| formula | case | theory | remark | result |
|---|---|---|---|---|
| InP (F-43m) with Cd replacing 3.7% of the In atoms (7.3×10²⁰ cm⁻³) | periodic array of neutral dopants, at the undoped r2SCAN+rVV10 lattice, no spin-orbit coupling | r2SCAN meta-GGA | the same calculation in HSE06 missed its lab check | optical band gap widening of the undoped host with the same number of holes in the rigid-band model 0.359 eV; hole optical mass from rigid-band filling of the pure host to the same carrier concentration 0.517 mₑ; unscreened plasma frequency ħω_p (rigid-band model of the undoped host, same hole density) 1.39 eV |
| Ge-doped In2O3 (Ia-3, 6.25% of In sites substituted, 1.9×10²¹ cm⁻³) | periodic array of neutral dopants, site beside 6 O, at the undoped r2SCAN lattice, site symmetry -3, no spin-orbit coupling | HSE06 on r²SCAN geometries | this method missed its lab check; another form is close in energy, and other methods may prefer it | absorption-edge blueshift of the pristine host in the rigid-band approximation (RBA) at equivalent electron doping 1.735 eV; electron effective mass from the plasma frequency (undoped host, rigid bands, same n) 0.440 mₑ; unscreened free-carrier plasma energy from rigid filling of the undoped host's conduction bands to the same electron concentration 2.45 eV |
| indium-doped germanium (Fd-3m) with a substitutional dopant concentration of 6.8×10²⁰ cm⁻³ (1.56 at.%) | periodic array of neutral dopants, at the undoped r2SCAN lattice, no spin-orbit coupling, conduction band edge taken at L | HSE06 on r²SCAN geometries | this method missed its lab check | blue shift of the absorption edge of the undoped host at the same hole concentration in jellium 0.588 eV; optical effective mass m*_opt of the dopant-free host with as many holes and a uniform neutralizing background 0.289 mₑ; unscreened ħω_p (undoped host, same hole concentration in jellium) 1.80 eV |
| Si-doped β-Ga2O3 (C2/m, 1.67% of Ga sites substituted, 6.3×10²⁰ cm⁻³) | periodic array of neutral dopants, site beside 4 O, at the undoped r2SCAN lattice, no spin-orbit coupling | r2SCAN meta-GGA | the same calculation in HSE06 missed its lab check | absorption-edge blueshift of the pristine host in the rigid-band approximation (RBA) at equivalent electron doping 0.845 eV; electron effective mass from the plasma frequency (undoped host, rigid bands, same n) 0.390 mₑ; unscreened free-carrier plasma energy from rigid filling of the undoped host's conduction bands to the same electron concentration 1.50 eV |
| InAs (F-43m) with Ge replacing 3.7% of the As atoms (6.6×10²⁰ cm⁻³) | periodic array of neutral dopants, at the undoped r2SCAN+rVV10 lattice, no spin-orbit coupling | TASK on r²SCAN geometries | the same calculation in HSE06 missed its lab check | energy upshift ΔE of the fundamental absorption edge 0.324 eV; hole effective mass from the plasma frequency 0.466 mₑ; unscreened plasma frequency 1.40 eV |
| InGaZnO4 (R3m) with F on 1.56% of the O sites (7.7×10²⁰ cm⁻³) | crystal with Ga and Zn in separate layers, periodic array of neutral dopants, site beside 1 Ga and 3 Zn, at the undoped r2SCAN lattice, site symmetry 3m, no spin-orbit coupling | LAK on r²SCAN geometries | the same calculation in HSE06 missed its lab check; another form is close in energy, and other methods may prefer it | absorption-edge blueshift of the pristine host in the rigid-band approximation (RBA) at equivalent electron doping 0.979 eV; electron effective mass from the plasma frequency (undoped host, rigid bands, same n) 0.394 mₑ; unscreened free-carrier plasma energy from rigid filling of the undoped host's conduction bands to the same electron concentration 1.64 eV |
| InAs (F-43m) with S replacing 3.12% of the As atoms (5.6×10²⁰ cm⁻³) | periodic array of neutral dopants, at the undoped r2SCAN+rVV10 lattice, no spin-orbit coupling | TASK on r²SCAN geometries | the same calculation in HSE06 missed its lab check; the sampled k-points may miss some valleys | increase in the optical gap ΔE_g,opt (undoped host, equal electron density in jellium) 1.363 eV; optical mass of the pristine host at the same free-electron density with compensating jellium 0.261 mₑ; unscreened plasma energy ħω_p of the undoped host at the same electron density in jellium 1.71 eV |
| InAs (F-43m) with Si replacing 3.12% of the In atoms (5.6×10²⁰ cm⁻³) | periodic array of neutral dopants, at the undoped r2SCAN+rVV10 lattice, no spin-orbit coupling | HSE06 on r²SCAN geometries | this method missed its lab check; the sampled k-points may miss some valleys | increase in the optical gap ΔE_g,opt (undoped host, equal electron density in jellium) 1.449 eV; optical mass of the pristine host at the same free-electron density with compensating jellium 0.228 mₑ; unscreened plasma energy ħω_p of the undoped host at the same electron density in jellium 1.83 eV |
| InGaZnO4 in the R3m structure with 25% Ge occupancy of the Ga positions (dopant density 3.1×10²¹ cm⁻³) | crystal with Ga and Zn in separate layers, periodic array of neutral dopants, at the undoped r2SCAN lattice, no spin-orbit coupling | TASK on r²SCAN geometries | the same calculation in HSE06 missed its lab check | absorption-edge blueshift of the pristine host in the rigid-band approximation (RBA) at equivalent electron doping 1.906 eV; electron effective mass from the plasma frequency (undoped host, rigid bands, same n) 0.655 mₑ; unscreened free-carrier plasma energy from rigid filling of the undoped host's conduction bands to the same electron concentration 2.54 eV |
| aluminum-doped germanium (Fd-3m) with a substitutional dopant concentration of 3.4×10²⁰ cm⁻³ (0.781 at.%) | periodic array of neutral dopants, at the undoped r2SCAN lattice, no spin-orbit coupling, conduction band edge taken at L | TASK on r²SCAN geometries | the same calculation in HSE06 missed its lab check | blue shift of the absorption edge of the undoped host at the same hole concentration in jellium 0.454 eV; optical effective mass m*_opt of the dopant-free host with as many holes and a uniform neutralizing background 0.250 mₑ; unscreened ħω_p (undoped host, same hole concentration in jellium) 1.37 eV |
| ZnO (P63mc) with Sb on 1.39% of the Zn sites (5.9×10²⁰ cm⁻³) | periodic array of neutral dopants, at the undoped r2SCAN lattice, site symmetry 3m, no spin-orbit coupling | TASK on r²SCAN geometries | the same calculation in HSE06 missed its lab check; another form is close in energy, and other methods may prefer it | absorption-edge blueshift of the pristine host in the rigid-band approximation (RBA) at equivalent electron doping 0.882 eV; electron effective mass from the plasma frequency (undoped host, rigid bands, same n) 0.398 mₑ; unscreened free-carrier plasma energy from rigid filling of the undoped host's conduction bands to the same electron concentration 1.43 eV |
| ZnO:Si (P63mc, [Si] = 1.2×10²¹ cm⁻³, 2.78% of Zn sites) | periodic array of neutral dopants, at the undoped r2SCAN lattice, no spin-orbit coupling | HSE06 on r²SCAN geometries | this method missed its lab check | absorption-edge blueshift of the pristine host in the rigid-band approximation (RBA) at equivalent electron doping 1.887 eV; electron effective mass from the plasma frequency (undoped host, rigid bands, same n) 0.533 mₑ; unscreened free-carrier plasma energy from rigid filling of the undoped host's conduction bands to the same electron concentration 2.47 eV |
| ZnO:In (P63mc, [In] = 1.2×10²¹ cm⁻³, 2.78% of Zn sites) | periodic array of neutral dopants, at the undoped r2SCAN lattice, no spin-orbit coupling | LAK on r²SCAN geometries | the same calculation in HSE06 missed its lab check | absorption-edge blueshift of the pristine host in the rigid-band approximation (RBA) at equivalent electron doping 1.319 eV; electron effective mass from the plasma frequency (undoped host, rigid bands, same n) 0.469 mₑ; unscreened free-carrier plasma energy from rigid filling of the undoped host's conduction bands to the same electron concentration 1.86 eV |
| InAs (F-43m) with 6.25% of the In atoms replaced by Si (1.1×10²¹ cm⁻³) | periodic array of neutral dopants, at the undoped r2SCAN+rVV10 lattice, no spin-orbit coupling | TASK on r²SCAN geometries | the same calculation in HSE06 missed its lab check | absorption-edge blueshift of the pristine host in the rigid-band approximation (RBA) at equivalent electron doping 1.528 eV; electron effective mass from the plasma frequency (undoped host, rigid bands, same n) 0.272 mₑ; unscreened free-carrier plasma energy from rigid filling of the undoped host's conduction bands to the same electron concentration 2.37 eV |
| InGaZnO4 (R3m) with Sb on 6.25% of the Zn sites (7.7×10²⁰ cm⁻³) | crystal with Ga and Zn in separate layers, periodic array of neutral dopants, at the undoped r2SCAN lattice, site symmetry m, no spin-orbit coupling | r2SCAN meta-GGA | the same calculation in HSE06 missed its lab check | absorption-edge blueshift of the pristine host in the rigid-band approximation (RBA) at equivalent electron doping 1.005 eV; electron effective mass from the plasma frequency (undoped host, rigid bands, same n) 0.391 mₑ; unscreened free-carrier plasma energy from rigid filling of the undoped host's conduction bands to the same electron concentration 1.64 eV |
| InAs (F-43m) with Mg replacing 3.7% of the In atoms (6.6×10²⁰ cm⁻³) | periodic array of neutral dopants, at the undoped r2SCAN+rVV10 lattice, no spin-orbit coupling | HSE06 on r²SCAN geometries | this method missed its lab check | optical band gap widening of the undoped host with the same number of holes in the rigid-band model 0.414 eV; hole optical mass from rigid-band filling of the pure host to the same carrier concentration 0.457 mₑ; unscreened plasma frequency ħω_p (rigid-band model of the undoped host, same hole density) 1.41 eV |